EuNi$_2$Si$_2$ (I4/mmm, #139) / DFT (r2SCAN) / magnetic moment: 0.00 Bohr magnetons per atom
Hf$_2$GaN (R3m, #160), at a pressure of 10 GPa / optB88-vdW / theoretical band gap E$_g$: 0.00 eV
wurtzite MgTe / AM05 / frequency of the lowest Γ-point optical mode (negative values denote imaginary frequencies): 38.53 cm⁻¹ / mean clamped-ion dielectric constant: 5.459 / isotropically averaged refractive index n(λ → ∞): 2.337 / birefringence (n$_e$ − n$_o$): 0.026
Cs2TiSe3 (Cmcm) / SCAN (remark: doubtful: it includes the strain energy of another functional's geometry) / E$_f$: -1.48 eV per atom
LaGaSi (Pmmm, #47) / r2SCAN+SOC / E$_f$: -0.80 eV per atom
Sc$_6$InN$_7$ (Immm, #71) / hybrid DFT (HSE06) / volumetric mass density: 4.986 g cm⁻³ / mean NN distance: 2.233 angstrom / lattice parameter a: 3.194 angstrom / cell length b: 4.513 angstrom / unit-cell parameter c: 22.30 angstrom / ⟨d⟩ from the In site to its 6 NNs: 2.295 angstrom
Li$_2$SrSe$_2$ (P$\bar{3}$m1, #164) / mBEEF / volume per atom: 23.1 Å³ per atom
ZrTa$_2$Rh$_9$ (P$\bar{3}$m1, #164), ε_[11$\bar{2}$0] = +1%, uniaxial / DFT (PBEsol) / volume per atom: 14.5 Å³ per atom